Computed values

Ni11NbO8(BO3)4 (space group C2/c); r2SCAN+U (remark: the magnetic order is undecided); net spin moment 0.03 μB/atom